r2SCAN ΔSCF on r2SCAN+rVV10 geometries gives a surface Ta atom (bonded to 3 N, and to 2 Cl of the adsorbate; level with the adsorbate-free surface's top heavy atom; one of 2 alike) beside reacted MoCl5 (split into Cl2Mo (on Ta) and 3 × Cl (on Ta)) on bare θ-TaN(0001), ending in Ta (surface coverage 1.12 nm⁻²) (remark: its lab check passed, but had no case like this; the surface is metastable, as it has a lower form; other products may be lower) a Ta 4f7/2 binding energy shift relative to the substrate peak of -0.41 eV, a Ta 4f7/2 XPS shift due to initial-state effects, measured from the substrate's own peak of -0.03 eV and a Ta 4f7/2 core-level shift from the substrate line (final-state part only) of -0.38 eV.